Computed values

CH₃ adsorbed on I-precovered Mo(110) with 6.2 I atoms per nm², 1.12 nm² cell by r2SCAN+rVV10//rev-vdW-DF2 (remark: the same calculation in rev-vdW-DF2 missed its lab check on clean surfaces) => energy of adsorption (negative = exothermic) -1.88 eV, E_ads − E_ads(clean surface), positive if weaker 0.77 eV
Si₀.₅Ge₀.₅(100), with OH on each dimer's Si and H on its Ge, on alternate sides of the row, reaction O-H* + AlMe3 → O-AlMe2* + CH4 (first ligand exchange), 1.22 nm² cell by ωB97M-V//r2SCAN+rVV10 with a CCSD(T) cluster correction (remark: r2SCAN+rVV10 missed its lab check on barriers; one random arrangement of the alloy) => surface reaction barrier from the adsorbed reactant, E_act 0.78 eV, relative energy of the transition state (zero = separated reactants) -0.67 eV, energy barrier of the reverse surface reaction, from adsorbed products 1.68 eV
monoclinic zirconia in P2₁/c, complex formed by Hf replacing Zr and C replacing O, charge +3, spin 1/2, on the O site with 3 Zr at a mean 2.09 Å, about C1 symmetry, nucleus: O with 4 Zr at 2.10 to 2.32 Å, 4.22 Å from the atom with the most spin by PBEsol on HSE06 geometries => ¹⁷O A_iso -6.03 MHz, ¹⁷O anisotropic HFCC A_aniso (A∥ = A_iso + 2A_aniso) -2.40 MHz, ¹⁷O quadrupole coupling constant 0.62 MHz, ∫(ρ↑ − ρ↓) dV over the atom's Voronoi cell 0.017 electrons
Al₃Ti (titanium trialuminide) in I4/mmm, isolated [110] nanowire with a diameter of 1.33 nm, made, D022 structure, 48 atoms per repeat, as Al36Ti12 by RPBE on rescaled r2SCAN geometries (remark: this method missed its lab check on elements' work functions) => work function 3.95 eV
YAG (Y3Al5O12) in Ia-3d, Pb on Y's site by r2SCAN meta-GGA => no. of unpaired electrons for defect charge +1 0.0, no. of unpaired electrons for defect charge 0 1, no. of unpaired electrons for defect charge -1 0.0
first transition state in the aqueous cleavage of the Si-O bond of Si(CH3)2-O in the ring Si(CH3)2O(SiH2O)3 (a cluster model of a low-k organosilicate) by F⁻, 3 further explicit waters, etchant at 1 mol/L, associative path; at this point: Si-F forms by B3LYP-D4/C-PCM => d(Si–O) for the bond to the leaving group 1.678 Å, imaginary frequency magnitude 106 cm^-1, d(Si–F) of the forming bond 2.149 Å, angle between the forming bond and the leaving-group bond 80 degrees
amorphous In-Ga oxide (In:Ga = 1:2), Ga atom (bonded to 4 O; 2.76 Å from the defect) at interstitial H (charge -1; as a hydroxyl; nearest metals Ga at 2.4 Å, Ga at 2.5 Å, Ga at 2.8 Å, In at 2.9 Å and In at 3.2 Å) by r2SCAN meta-GGA (remark: not checked against measurements; a learned potential made the glass; metals trap two of the electrons, and in HSE06 such forms are almost never as stable as charge +1; includes a lasting rearrangement of the glass; without the cell's charged background, about 0.2 eV higher per unit of positive charge; with the core hole its sign may differ) => initial-state Ga 1s binding energy relative to the average for gallium in the defect-free film -0.20 eV, initial-state chemical shift of the Ga 1s XPS binding energy from the same atom's defect-free value -0.01 eV
RhAl (rhodium aluminide) in Pm3̄m, vacancy-mediated migration of Ru, on Rh's site, paired with a vacancy of Rh by RPBE on r2SCAN geometries (remark: the same calculation in r2SCAN missed its lab check) => diffusion activation energy at constant vacancy concentration 3.75 eV
gas-phase reaction IrCl(CO)₃ + H₂O₂ → Ir(OOH)(CO)₃ + HCl by transition-state theory with Eckart tunneling on PBE0-D3(BJ)//ωB97X-D3(BJ) (remark: the same calculation in ωB97M-V missed its lab check on rates) => log₁₀ of the second-order rate constant (cm³ molecule⁻¹ s⁻¹) in the infinite-pressure limit at 100 °C -23.2, log₁₀ of the second-order rate constant (cm³ molecule⁻¹ s⁻¹) in the infinite-pressure limit at 200 °C -21.5, log₁₀ of the second-order rate constant (cm³ molecule⁻¹ s⁻¹) in the infinite-pressure limit at 300 °C -20.3, log₁₀ of the second-order rate constant (cm³ molecule⁻¹ s⁻¹) in the infinite-pressure limit at 400 °C -19.4
clean (1̄11)-oriented monoclinic HfO₂ surface, I atom (bonded to 2 Hf of the surface) of reacted SiI4 (split into I3Si (on Hf and O) and I (on Hf)), coverage 0.76 per nm² by r2SCAN+rVV10 (remark: other products may be lower) => min. I-Hf bond length (to surface) 2.94 Å, I-Hf bond length to surface (max) 3.51 Å, height above the topmost non-hydrogen atom of the adsorbate-free surface 1.4 Å
4H-silicon carbide, Al replacing C, 4H polytype, hexagonal (h) C site, charge +3, 2 unpaired electrons, Al relaxed off the site, like an interstitial beside a vacancy, no free-carrier scattering, averaged over directions by PBEsol (partly with r2SCAN force constants) + T-matrix and Boltzmann transport (remark: the same calculation in r2SCAN missed its lab check on dopants that give free carriers; the defect's scattering is probably a little low; leaves out scattering by the defect's spin or reorientation; from a small supercell, whose images affect the defect strongly) => κL at 300 K with 1 × 10¹⁷ defects/cm³ 421 W/m-K, lattice component of the thermal conductivity at 300 K with 1 × 10¹⁸ defects per cm³ 389 W/m-K, lattice heat conductivity for 1 × 10¹⁹ defects per cubic centimeter at 300 K 269 W/m-K, lattice thermal conductivity at 300 K for a defect concentration of 1 × 10²⁰ cm⁻³ 121 W/m-K
adsorbate-free GaN(101̄0), gain peak (mostly the antisymmetric deformation of CH3 bonded to N; the lower in wavenumber of 2 such) in the infrared difference spectrum (after less before, reacting groups only, field normal to the surface, 20 cm-1 line width) of the step Hf(NMe2)4 → Hf(NMe2)3* + NMe2*, 1.0 nm² cell by r2SCAN+rVV10 (remark: the product may have lower forms) => harmonic normal-mode frequency 1466 cm^-1
one-electron reduction of aqueous [Cu(NH₃)₂(H₂O)₄]³⁺ to [Cu(NH₃)₂(H₂O)₄]²⁺ by ωB97M-V/C-PCM//B3LYP-D4 with no outer waters and a literature proton hydration energy (remark: the same calculation in ωB97M-V/SMD missed its lab check) => standard reduction potential vs. SHE 3.82 V
gaseous Ge(O)Me2, name: dimethyloxogermanium by binary-encounter-Bethe (BEB) theory on G0W0 levels//ωB97X-D3(BJ) (remark: not checked against measurements) => total electron-impact ionization cross section Q_ion(10 eV) 0.0579 Å², total electron-impact ionization cross section Q_ion(12 eV) 0.499 Å², total electron-impact ionization cross section Q_ion(15 eV) 1.56 Å², total electron-impact ionization cross section Q_ion(20 eV) 4.17 Å², total electron-impact ionization cross section Q_ion(30 eV) 7.87 Å², total electron-impact ionization cross section Q_ion(50 eV) 10.9 Å²
As vacancy near the interface of Al₂O₃ on As-terminated In₀.₅Ga₀.₅As(001), 6.8 Å into the In0.5Ga0.5As from interface 1, the upper As-terminated (001) face of In0.5Ga0.5As against Al2O3, at a site bonded to 2 Ga + 2 In by HSE06 hybrid DFT (remark: one site in one model; this method missed its lab check) => isotropic HFCC (115In) of the atom with the largest spin population, charge state +2 643.1 MHz
Cd single atom + 2 V_S (adjacent, both top layer) in free-standing 1H-WS₂ monolayer, where it lands from below by r2SCAN+rVV10 (remark: this method missed its lab check) => vertical displacement from the sheet midplane, upward positive -4.47 Å